Computed values

Mn2GaB in Pmn21, (010) surface, 12.9 Å film | SevenNet-l3i5 (machine-learned potential) | surface energy σ 1.09 J/m^2
NbTiC2 in R-3m, (10-10) surface, 5.4 Å thin film | PBEsol | surface energy σ 4.03 J/m^2
rock-salt tin telluride, (001) surface, 9.4 Å thin film | LDA (remark: doubtful: it includes the strain energy of another functional's geometry) | surface energy σ 0.34 J/m^2
VSc2N3 in P-3m1, (10-10) surface, 5.2 Å thin film | LDA | surface energy σ 2.80 J/m^2
Ge2N2O in Cmc21, (010) surface, 5.8 Å thin film | PBE | surface energy σ 1.45 J/m^2
GaScAlN3 in I4mm, (110) surface, 8.6 Å thin film | PBE (remark: doubtful: it includes the strain energy of another functional's geometry) | surface energy σ 0.78 J/m^2
BiSbSe3 in Pnma, (100) surface, 11.6 Å thin film | PBE | surface energy σ 0.04 J/m^2
CuAgCo in P21/m, (010) surface, 6.7 Å thin film | EAM (force field) | surface energy σ 1.41 J/m^2
WGeSi in I4mm, (110) surface, 4.6 Å thin film | PBE | surface energy σ 1.87 J/m^2
NbSiAs in P4/nmm, (100) surface, 5.2 Å thin film | PBEsol | surface energy σ 2.19 J/m^2
CrTiH in Amm2, (010) surface, 8.0 Å thin film | PET-OMat-S (machine-learned potential) | surface energy σ 1.87 J/m^2
Cu3Li in I4/mmm, (100) surface, 7.3 Å thin film | PET-MAD-S 1.6 (machine-learned potential) | surface energy σ 1.35 J/m^2
ScV2N2Br in P-6m2, (11-20) surface, 9.4 Å film | PBE | surface energy σ 0.48 J/m^2
B1 lutetium nitride, (001) surface, 7.0 Å thin film | PBEsol | surface energy σ 1.34 J/m^2
SiSe2 in I-42d, (110) surface, 6.0 Å film | PBE+D3 (remark: doubtful: it includes the strain energy of another functional's geometry) | surface energy σ 0.61 J/m^2
RuLuS2 in R-3m, (11-20) surface, 3.9 Å thin film | PBE | surface energy σ 0.77 J/m^2
ZrSiC2 in P63mc, (11-20) surface, 8.2 Å thin film | PET-OMat-S (machine-learned potential) (remark: doubtful: the cells may differ in a second way, such as a distortion that only some of them made, so their differences needn't come from the stated change) | surface energy σ 0.90 J/m^2
B2 TiCo in Pm-3m, (110) surface, 12.7 Å thin film | EAM (force field) | surface energy σ 1.70 J/m^2
ordered AlAs0.5Sb0.5 in R3m, (11-20) surface, 10.5 Å thin film | PET-OMat-S (machine-learned potential) | surface energy σ 0.55 J/m^2
MoW2Ge2Si4 in Imm2, (010) surface, 9.8 Å thin film | PET-OMAD-S (machine-learned potential) | surface energy σ 2.38 J/m^2
In4NP2As in R3m, (11-20) surface, 8.1 Å thin film | PET-OMat-S (machine-learned potential) | surface energy σ 0.40 J/m^2
yttrium oxide in R-3c, (0001) surface, 5.0 Å thin film | PBE | surface energy σ 1.26 J/m^2 [measured: Y2O3 (cubic, Ia-3): mean surface energy = 1.66 J/m² (surface enthalpy)]
delafossite silver aluminate in R-3m, (11-20) surface, 4.3 Å thin film | PBEsol | surface energy σ 1.48 J/m^2
NiAsSe in P213, (001) surface, 8.8 Å film | PBE | surface energy σ 0.44 J/m^2
BiPb in P4/mmm, (110) surface, 7.5 Å thin film | PW91 (remark: doubtful: it includes the strain energy of another functional's geometry) | surface energy σ 0.35 J/m^2
ordered PbTe0.5Se0.5 in Pmc21, (110) surface, 12.9 Å thin film | PBEsol (remark: doubtful) | surface energy σ 0.14 J/m^2
alpha-PbO2-type GeO2 in Pbcn, (100) surface, 6.6 Å film | revPBE (remark: doubtful: it includes the strain energy of another functional's geometry) | surface energy σ 1.13 J/m^2
Al2GaP3 in P3m1, (11-20) surface, 7.7 Å thin film | revPBE (remark: doubtful: it includes the strain energy of another functional's geometry) | surface energy σ 0.77 J/m^2
PtPdTe2 in R3m, (11-20) surface, 8.0 Å thin film | PW91 (remark: doubtful: it includes the strain energy of another functional's geometry) | surface energy σ 0.60 J/m^2
eta-AuSn4 in Ccce, (001) surface, 9.8 Å film | PET-OMat-S (machine-learned potential) | surface energy σ 0.41 J/m^2
GaBSb2 in P3m1, (11-20) surface, 6.0 Å thin film | MACE-MPA-0 (machine-learned potential) | surface energy σ 0.21 J/m^2
ordered MoAs0.5P0.5 in Pmc21, (010) surface, 6.4 Å thin film | LDA (remark: doubtful: it includes the strain energy of another functional's geometry) | surface energy σ 2.63 J/m^2